crystal; system; method; remark; result
formation of In(CH2)(CH3)2 and CH4 from In(CH3)3 and CH3 via gas-phase abstraction; -; CCSD(T)//ωB97X-D3(BJ); "the same calculation in ωB97M-V missed its lab check on activation energies; its basis overbinds saddles with such heavy atoms, so the barrier is probably too low"; ΔH‡(298 K) relative to separated reactants on the doublet surface 49.8 kJ mol⁻¹
the gas-phase reaction AlH2I → AlI + H2; -; optB88-vdW//PBE0-D3(BJ); the same calculation in ωB97M-V missed its lab check on main-group barriers; ΔH‡(298 K), single step 266.4 kJ mol⁻¹
gas-phase conversion of SiCl4 to SiCl3OCH3 via protonolysis by CH3OH with release of HCl; -; ωB97M-V//ωB97X-D3(BJ); this method missed its lab check on activation energies; activation enthalpy at 298 K relative to the separated reactants on the singlet surface 64.7 kJ mol⁻¹
gas-phase reaction CoHF → Co + HF; -; r2SCAN-D4//PBE0-D3(BJ); not checked against measurements; one-step activation enthalpy at 298 K 192.9 kJ mol⁻¹
the gas-phase protolysis Ru(CH3)Cp(CO)2 + N2H4 → Ru(NH2NH)Cp(CO)2 + CH4; -; r2SCAN-D4//ωB97X-D3(BJ); the same calculation in ωB97M-V missed its lab check on activation energies; activation enthalpy at 298 K relative to the separated reactants on the singlet surface 144.5 kJ mol⁻¹
the gas-phase reaction GeCl3(OEt) → GeCl3(OH) + C2H4; -; PBE0-D3(BJ); not checked against measurements; "one-step activation enthalpy at 298 K 240.0 kJ mol⁻¹; molar entropy of activation for one step at 298 K and 1 bar 10 J/(mol K)"
the gas-phase reaction SnH3(OiPr) → SnH3(OH) + propene; -; r2SCAN-D4//PBE0-D3(BJ); not checked against measurements; one-step activation enthalpy at 298 K 229.7 kJ mol⁻¹
gas-phase reaction BH2N(C(CH3)(NCH3))(CH3) → CH3NC(CH3)NCH2 + BH3; -; RPBE//PBE0-D3(BJ); "the same calculation in ωB97M-V missed its lab check on main-group barriers; the saddle lies below the separated products"; ΔH‡(298 K), single step 132.0 kJ mol⁻¹
gas-phase ligand exchange Si(CH3)3(N(CH3)2) + Si2H6 → SiH(CH3)3 + CH3N(CH3)SiH2SiH3; -; PW6B95-D3(BJ)//ωB97X-D3(BJ); not checked against measurements; activation enthalpy at 298 K relative to the separated reactants on the singlet surface 112.1 kJ mol⁻¹
gas-phase reaction MoO2(acac)2 → MoO2(CH3C(O)CHC(CH2)O) + Hacac; Hacac: acetylacetone (enol), acac: acetylacetonate; r2SCAN+rVV10//PBE0-D3(BJ); "the same calculation in ωB97M-V missed its lab check on main-group barriers; the saddle lies below the separated products"; ΔH‡(298 K), single step 156.3 kJ mol⁻¹
gas-phase conversion of GeCl4 to GeCl3I via protonolysis by HI with release of HCl; -; CCSD(T)//ωB97X-D3(BJ); "the same calculation in ωB97M-V missed its lab check on activation energies; its basis overbinds saddles with such heavy atoms, so the barrier is probably too low"; activation enthalpy at 298 K relative to the separated reactants on the singlet surface 146.5 kJ mol⁻¹
gas-phase reaction ZnH(CF3) → Zn + CHF3; -; r2SCAN-D4//PBE0-D3(BJ); "not checked against measurements; the program warned about an electronic state"; one-step activation enthalpy at 298 K 290.7 kJ mol⁻¹
gas-phase conversion of Pt(CH3)2(CO)2 to Pt(CH3)Cl(CO)2 via protonolysis by HCl with release of CH4; -; ωB97M-V//ωB97X-D3(BJ); this method missed its lab check on activation energies; activation enthalpy at 298 K relative to the separated reactants on the singlet surface 85.4 kJ mol⁻¹
gas-phase reaction Ga(OEt)3 → GaH(OEt)2 + MeCHO; -; r2SCAN-D4//PBE0-D3(BJ); not checked against measurements; one-step activation enthalpy at 298 K 134.4 kJ mol⁻¹
ligand-exchange pathway from TiBr4 + SiH2I2 to TiBr3I + SiH2BrI in the gas phase; -; PBE0-D3(BJ)//ωB97X-D3(BJ); not checked against measurements; activation enthalpy at 298 K relative to the separated reactants on the singlet surface 86.5 kJ mol⁻¹
the gas-phase reaction AlCl3 + H2S → AlCl2(SH) + HCl; -; PBE0-D3(BJ)//ωB97M-V; "not checked against measurements; the saddle lies below the separated products; the barrier from the reactants' complex may be much higher"; ΔH^‡ at 298 K for one step, referenced to isolated reactants -6.3 kJ mol⁻¹
gas-phase reaction PdCp(allyl) + H2O → Pd(allyl)(OH) + CpH; -; ωB97M(2)//PBE0-D3(BJ); "not checked against measurements; the saddle lies below the separated products; the barrier from the reactants' complex may be much higher"; ΔH^‡ at 298 K for one step, referenced to isolated reactants 79.1 kJ mol⁻¹
gas-phase reaction Bi(NEt2)3 + H2O → Bi(NEt2)2(OH) + HNEt2; -; ωB97M(2)//PBE0-D3(BJ); "not checked against measurements; the reactants first form a complex; the barrier from the reactants' complex may be much higher"; ΔH^‡ at 298 K for one step, referenced to isolated reactants -0.1 kJ mol⁻¹
gas-phase oxidative addition Ru(tmm)(CO)2 + SiH2Cl2 → Ru(SiH2Cl)(tmm)Cl(CO)2; tmm: trimethylenemethane; PBE0-D3(BJ)//ωB97X-D3(BJ); the same calculation in ωB97M-V missed its lab check on activation energies; activation enthalpy at 298 K relative to the separated reactants on the singlet surface -21.2 kJ mol⁻¹
gas-phase reaction AlH2(acac) → AlH(CH3C(O)CHC(CH2)O) + H2; acac: acetylacetonate; PBE0-D3(BJ); the same calculation in ωB97M-V missed its lab check on main-group barriers; "ΔH‡(298 K), single step 184.9 kJ mol⁻¹; S(TS) − S(reactants) at 298 K and 1 bar, single step -17 J/(mol K)"
gas-phase protolysis Mo(CH2CHCH2)Cp(CO)2 + N2H4 → Mo(CH2CHCH2)(NH2NH)(CO)2 + CpH; -; PBE0-D3(BJ)//ωB97X-D3(BJ); "the same calculation in ωB97M-V missed its lab check on activation energies; the saddle lies below the separated products"; activation enthalpy at 298 K relative to the separated reactants on the singlet surface 128.1 kJ mol⁻¹
the gas-phase reaction Al(iPr-amd)I2 → AlHI2 + CH3CH(CH3)NC(CH3)NC(CH3)CH3; iPr-amd: N,N'-diisopropylacetamidinate; ωB97M(2)//PBE0-D3(BJ); "the same calculation in ωB97M-V missed its lab check on main-group barriers; the saddle lies below the separated products; a bond opens before this saddle, over an unknown barrier"; ΔH‡(298 K), single step 191.1 kJ mol⁻¹
gas-phase reaction P(OtBu)3 + H2O → P(OH)(OtBu)2 + tBuOH; -; PBE0-D3(BJ); "not checked against measurements; the barrier from the reactants' complex may be much higher"; "ΔH^‡ at 298 K for one step, referenced to isolated reactants 167.7 kJ mol⁻¹; ΔS^‡ of the elementary step at 298 K and 1 bar, vs. separated reactants -163 J/(mol K)"
formation of AlF2 and CH3F from AlF3 and CH3 via gas-phase abstraction; -; ωB97M-V//ωB97X-D3(BJ); this method missed its lab check on activation energies; ΔH‡(298 K) relative to separated reactants on the doublet surface 191.6 kJ mol⁻¹
gas-phase reaction Te(SiMe3)2 + H2O → Te(SiMe3)(OH) + SiHMe3; -; r2SCAN-D4//PBE0-D3(BJ); "not checked against measurements; the barrier from the reactants' complex may be much higher"; ΔH^‡ at 298 K for one step, referenced to isolated reactants 278.9 kJ mol⁻¹
the gas-phase protolysis TiF4 + HN(CH3)2 → Ti(N(CH3)2)F3 + HF; -; PBE0-D3(BJ)//ωB97X-D3(BJ); "the same calculation in ωB97M-V missed its lab check on activation energies; the saddle lies below the separated products"; activation enthalpy at 298 K relative to the separated reactants on the singlet surface 53.5 kJ mol⁻¹
gas-phase protolysis MoCp(CO)2(NO) + HI → MoI(CO)2(NO) + CpH; -; r2SCAN-D4//ωB97X-D3(BJ); "the same calculation in ωB97M-V missed its lab check on activation energies; the saddle lies below the separated products"; activation enthalpy at 298 K relative to the separated reactants on the singlet surface 74.0 kJ mol⁻¹
vapor-phase oxidative addition (OA) step PtCl2(CO)2 + HI → PtHCl2I(CO)2; -; PBE0-D3(BJ)//ωB97X-D3(BJ); the same calculation in ωB97M-V missed its lab check on activation energies; activation enthalpy at 298 K relative to the separated reactants on the singlet surface 112.8 kJ mol⁻¹
gas-phase reaction Si(iBu)(NMe2)3 → SiH(NMe2)3 + Me2C=CH2; -; r2SCAN-D4//PBE0-D3(BJ); not checked against measurements; one-step activation enthalpy at 298 K 293.4 kJ mol⁻¹
gas-phase reaction vtms → SiH(CH3)3 + C2H2; vtms: vinyltrimethylsilane, SiC5H12; rev-vdW-DF2//PBE0-D3(BJ); the same calculation in ωB97M-V missed its lab check on main-group barriers; ΔH‡(298 K), single step 340.8 kJ mol⁻¹
gas-phase reaction PH2(tBu) + NH3 → PH(tBu)(NH2) + H2; -; ωB97M-V//PBE0-D3(BJ); "not checked against measurements; the barrier from the reactants' complex may be much higher"; "ΔH^‡ at 298 K for one step, referenced to isolated reactants 247.1 kJ mol⁻¹; ΔG^‡ at 298 K, 1 bar for one step, referenced to isolated reactants 293 kJ mol⁻¹; ΔG^‡ at 500 K, 1 bar for one step, referenced to isolated reactants 326 kJ mol⁻¹; ΔG^‡ at 700 K, 1 bar for one step, referenced to isolated reactants 358 kJ mol⁻¹"
gas-phase reaction SiH(NMe2)3 + HF → SiF(NMe2)3 + H2; -; ωB97M-V//PBE0-D3(BJ); "not checked against measurements; the barrier from the reactants' complex may be much higher"; "ΔH^‡ at 298 K for one step, referenced to isolated reactants 102.5 kJ mol⁻¹; ΔG^‡ at 298 K, 1 bar for one step, referenced to isolated reactants 148 kJ mol⁻¹; ΔG^‡ at 500 K, 1 bar for one step, referenced to isolated reactants 178 kJ mol⁻¹; ΔG^‡ at 700 K, 1 bar for one step, referenced to isolated reactants 207 kJ mol⁻¹"